Computed values

Al3Sc [Pm-3m], freestanding 0.72-nm-thick (110)-oriented thin film, 5-atomic-layer slab, Al termination on both surfaces, ordered F overlayer adsorbed on the upper one at a coverage of 4.2 atoms/nm² by r²SCAN (remark: not checked against measurements) → energy of adsorption per fluorine atom from 1/2 F2, negative when bound, neglecting zero-point vibrations -4.81 eV